First-principles data

Al8CoSc2 (space group P4/mmm), neutral interstitial Al (Al_{i}), 33-atom cell, from the pure elements
functional: MS1
remark: doubtful: it includes the strain energy of another functional's geometry
formation energy E_f: 1.5 eV

WCr7 (space group R-3m), neutral Cr vacancy (next to 7 Cr and 1 W), 32-atom cell, Cr-rich
functional: r2SCAN
remark: doubtful: the cells may be in different spin or electronic states, so their differences needn't come from the stated change
formation energy E_f: 3.0 eV

Ga3In3P4As2 (space group Pmm2), neutral P on the In site (PIn) (next to 2 As and 2 P), 24-atom cell, from the pure elements
functional: PBEsol
remark: doubtful: the cell isn't fully relaxed
formation energy E_f: 1.9 eV

NbNi7 (space group P-6m2), neutral Ni vacancy (site 3 of 3), 24-atom cell, Nb-rich
functional: PBEsol
formation energy E_f: 1.6 eV